Formula, Space group, System, Theory, Result
LaBSiO5, P31, "neutral O interstitial, 24-atom cell", HSE06 hybrid DFT, calculated largest eigenvalue gap in the neighborhood of the Fermi level 6.156 eV; calculated HOMO-LUMO gap 6.156 eV
Ni3Sn2Sb2, "Cm, #8", "(010) surface plane, film thickness 10.1 Å", HSE06 hybrid DFT, calculated energy band gap 0.00 eV